## Ga-Sn compound Ga$_5$Sn (Immm)
DFT-r2SCAN results
4s-projected electron count per Ga site in the occupied bands: 1.2
normalized first moment of the occupied Ga 4s projected density of states about E$_F$: -5.69 eV
4p-projected electron count per Ga site in the occupied bands: 1.9
normalized first moment of the occupied Ga 4p projected density of states about E$_F$: -3.93 eV
5s-projected electron count per Sn site in the occupied bands: 1.4
normalized first moment of the occupied Sn 5s projected density of states about E$_F$: -6.61 eV

## lithium cobalt bromide (Li$_2$CoBr$_4$) (P2/m)
r2SCAN+U results
formation energy: -1.29 eV per atom

## Ag$_8$GeS$_6$ (Pmn2$_1$)
r2SCAN+SOC results
valence-band spin-splitting energy: 70 meV
k-linear spin-splitting coefficient of the valence band: 1.1 eV Å
magnitude of the conduction-band spin splitting: 0.00 meV

## CoAl2 (Fd-3m)
DFT-r2SCAN results
mean atomic volume: 13.0 Å³/atom

## Co-Rh-Ga compound CoRhGa$_2$ (P4/mmm)
DFT-r2SCAN results
elastic stiffness constant C$_{11}$: 284 GPa
elastic stiffness constant C$_{12}$: 138 GPa
elastic stiffness constant C$_{13}$: 157 GPa
elastic stiffness constant C$_{33}$: 253 GPa
elastic stiffness constant C$_{44}$: 103 GPa
elastic stiffness constant C$_{66}$: 96.8 GPa

## Sr-Ca-Al compound SrCaAl$_2$ (Cmcm)
DFT-r2SCAN results
orbital-resolved DOS at E$_F$ for Sr 4d (eV⁻¹ per Sr atom): 0.55
orbital-resolved DOS at E$_F$ for Ca 3d (eV⁻¹ per Ca atom): 0.30
orbital-resolved DOS at E$_F$ for Al 3p (eV⁻¹ per Al atom): 0.21

## RbV4Cl11 (Pmma)
r2SCAN+U+rVV10 results
zz component of the Rb electric-field-gradient tensor in its principal axis system: -0.16 ×10²¹ V/m²
Rb-site field-gradient asymmetry parameter: 0.30
magnitude of e²qQ/h at the Rb site: 0.501 MHz
frequency of the uppermost Rb NQR line: 0.254 MHz

## lithium niobium oxide (Li$_2$NbO$_3$) (C2/m)
DFT-r2SCAN results
elastic stiffness constant C$_{11}$: 273 GPa
elastic stiffness constant C$_{12}$: 96.7 GPa
elastic stiffness constant C$_{13}$: 25.2 GPa
elastic stiffness constant C$_{22}$: 270 GPa
elastic stiffness constant C$_{23}$: 36.9 GPa
elastic stiffness constant C$_{33}$: 211 GPa

## Pr-Mg-Cu compound PrMg$_2$Cu$_9$ (P6$_3$/mmc)
DFT-r2SCAN results
unscreened plasma frequency: 3.90 eV
square root of the mean-square Fermi velocity: 4.53 ×10⁵ m/s
ρ$_{0λ}$ product: 16.0 ×10⁻¹⁶ Ω m²
lowest Drude plasma frequency: 3.28 eV
largest principal plasma frequency: 4.91 eV
resistivity–mean free path product along the best axis: 10.5 ×10⁻¹⁶ Ω m²

## rubidium manganese tin iodide (RbMnSn$_2$I$_8$) (P$\bar{1}$)
r2SCAN+U+rVV10 results
4p-projected electron count per Rb site in the occupied bands: 6.0
band center ε_4p − E$_{VBM}$ of occupied Rb states: -10.52 eV
3d-projected electron count per Mn site in the occupied bands: 5.3
band center ε_3d − E$_{VBM}$ of occupied Mn states: -4.14 eV
5s-projected electron count per Sn site in the occupied bands: 1.9
band center ε_5s − E$_{VBM}$ of occupied Sn states: -5.58 eV

## strontium silver silicide (SrAg$_6$Si$_2$) (P4/mmm)
DFT-r2SCAN results
density of electronic states at ε$_F$: 0.27 per eV per atom

## ruthenium tetracarbonyl (Ibam)
r2SCAN+rVV10 results
zz component of the Ru electric-field-gradient tensor in its principal axis system: 5.62 ×10²¹ V/m²
Ru-site field-gradient asymmetry parameter: 0.10
magnitude of e²qQ/h at the Ru site: 62.6 MHz
frequency of the uppermost Ru NQR line: 18.7 MHz

## cadmium oxide (I4/mcm)
DFT-r2SCAN results
zz component of the Cd electric-field-gradient tensor in its principal axis system: 9.64 ×10²¹ V/m²
Cd-site field-gradient asymmetry parameter: 0.91
zz component of the O electric-field-gradient tensor in its principal axis system: 2.03 ×10²¹ V/m²
O-site field-gradient asymmetry parameter: 0.76
magnitude of e²qQ/h at the O site: 1.26 MHz
frequency of the uppermost O NQR line: 0.346 MHz

## PrRu4B4 (I41/acd)
DFT-r2SCAN results
imaginary dielectric function ε$_2$ (interband only) at 3 eV: 17
imaginary dielectric function ε$_2$ (interband only) at 5 eV: 8.8

## Na2Pb3ZrTe6 (C2/m)
r2SCAN+rVV10 results
shortest Zr–Te bond length: 2.93 Å
shortest Pb–Te bond length: 3.13 Å
shortest Na–Te bond length: 3.16 Å

## HgH$_4$TeO$_6$ (Pna2$_1$)
r2SCAN+rVV10 results
mean atomic volume: 10.6 Å³/atom